Calculated properties

compound & symmetry & case & method & remark & surface energy [J/m2] \\
\hline
(001) CaLaSi$_{2}$ surface & Cmcm & slab thickness = 9.8 Å & r2SCAN+D3(BJ) & - & 1.22 \\
(101) PtSe surface & P4$_{2}$/m & slab thickness = 9.6 Å & LDA & doubtful: it includes the strain energy of another functional's geometry & 1.06 \\
(100) Y$_{2}$Ni$_{2}$Ga surface & Immm & slab thickness = 8.3 Å & HSE06 & doubtful: it includes the strain energy of another functional's geometry & 1.42 \\
(11$\bar{2}$0) WTi$_{2}$SiC$_{4}$ surface & P3m1 & slab thickness = 6.5 Å & SOGGA & doubtful: it includes the strain energy of another functional's geometry & 2.10 \\
(11$\bar{2}$0) ZrMo$_{2}$SiC$_{4}$ surface & P3m1 & slab thickness = 5.1 Å & PBEsol & - & 2.13 \\
(110) Nb$_{3}$W$_{2}$Mo surface & P4mm & slab thickness = 6.8 Å & r2SCAN & - & 2.91 \\
(10$\bar{1}$0) Ca$_{3}$STe$_{2}$ surface & P6$_{3}$/mmc & slab thickness = 7.3 Å & HSE06 & doubtful: the cells may differ in a second way, such as a distortion that only some of them made, so their differences needn't come from the stated change & 0.77 \\
BaCu2Si & Pmmn & (100) surface, 6.2 Å film & r2SCAN+SOC & doubtful: it includes the strain energy of another functional's geometry & 0.90 \\
V3Ru & Cmcm & (001) surface, 10.4 Å film & PET-MAD-S 1.6 (machine-learned potential) & - & 2.93 \\
(1 1 0)-oriented RbK2H2F surface & No. 139 & film thickness 8.4 Å & LDA & doubtful: it includes the strain energy of another functional's geometry & 0.25 \\
(100) ScZrIn surface & I4mm & slab thickness = 4.9 Å & MACE-MPA-0 (machine-learned potential) & - & 1.37 \\
(100) trirutile zinc tantalate surface & - & slab thickness = 7.1 Å & vdW-DF3-opt2 & doubtful: it includes the strain energy of another functional's geometry & 1.19 \\
BaZnOS & Pca21 & (100) surface, 15.6 Å film & vdW-DF3-opt1 & doubtful: it includes the strain energy of another functional's geometry & 0.49 \\
(110) BiGaSe$_{3}$ surface & P2$_{1}$/m & slab thickness = 13.9 Å & r2SCAN+SOC & doubtful: it includes the strain energy of another functional's geometry & 0.20 \\
(110) Mg$_{2}$ScZn surface & P4mm & slab thickness = 17.8 Å & HSEsol & doubtful: it includes the strain energy of another functional's geometry & 1.00 \\
(010) CoSb2-type iridium pernitride surface & - & slab thickness = 7.3 Å & r2SCAN & - & 2.50 \\
Ti5Te4 & I4/m & (110) surface, 21.4 Å film & PBEsol & - & 0.52 \\
(100) MgLaSn surface & I4/mmm & slab thickness = 9.1 Å & SOGGA & doubtful: it includes the strain energy of another functional's geometry & 1.16 \\
(001) Sc$_{3}$Hf$_{2}$N$_{4}$ surface & C2/m & slab thickness = 13.4 Å & r2SCAN+SOC & doubtful: it includes the strain energy of another functional's geometry & 2.13 \\
(100) Ag$_{8}$In$_{3}$ surface & C2/m & slab thickness = 13.5 Å & LDA & doubtful: it includes the strain energy of another functional's geometry & 1.35 \\
(10$\bar{1}$1) trigonal barium disilicide surface & - & slab thickness = 11.6 Å & HSE06 & doubtful: it includes the strain energy of another functional's geometry & 0.52 \\
ZrPd4Al3 & R-3m & (10-10) surface, 3.8 Å film & PBEsol & - & 1.78 \\
(001) Y$_{4}$Ga$_{2}$N surface & I4/mmm & slab thickness = 7.4 Å & LDA & doubtful: it includes the strain energy of another functional's geometry & 0.85 \\
(11$\bar{2}$0) Mo$_{2}$GaB surface & P6$_{3}$/mmc & slab thickness = 6.2 Å & PET-MAD-S 1.6 (machine-learned potential) & - & 2.87 \\
(100) V$_{3}$B$_{2}$ surface & P4/mbm & slab thickness = 8.5 Å & PBEsol & - & 4.31 \\
(001) Nb$_{3}$Ru surface & Cmcm & slab thickness = 9.0 Å & MS-B86bl & doubtful: it includes the strain energy of another functional's geometry & 2.54 \\
HfZr5In4 & P4/mmm & (110) surface, 8.8 Å film & PET-OMat-S (machine-learned potential) & - & 1.26 \\
(110) ordered Mg$_{0.5}$Zn$_{2.5}$Hf$_{2}$ surface & P4/mmm & slab thickness = 6.9 Å & r2SCAN & - & 1.63 \\
(110) TiIrZn$_{2}$ surface & F$\bar{4}$3m & slab thickness = 6.5 Å & PET-MAD-S 1.6 (machine-learned potential) & doubtful: the cell's symmetry or starting geometry may have kept it from a lower structure & 1.71 \\
MoCoGa & I4mm & (100) surface, 11.0 Å film & HSE06 & doubtful: it includes the strain energy of another functional's geometry & 2.14 \\
RuSb & Pnma & (010) surface, 5.7 Å film & PET-OMat-S (machine-learned potential) & - & 1.47 \\
rutile VO2 & P42/mnm & (101) surface, 4.8 Å film & HSE06 & doubtful: it includes the strain energy of another functional's geometry & 0.88 \\